Calculated properties

r2SCAN on HSE06 geometries run on w-aluminum nitride, zirconium–germanium defect pair (ZrAl–GeAl), charge +1, spin 1/2, about Cs symmetry, nucleus: N with 1 Ge at 1.89 Å and 3 Al at 1.91 to 1.93 Å, 5.02 Å from the atom with the most spin (remark: this charge is never the stable one) finished: quadrupole coupling eQVzz/h of ¹⁴N = 1.80 MHz, net spin on the atom (in its Voronoi cell) = 0.011 electrons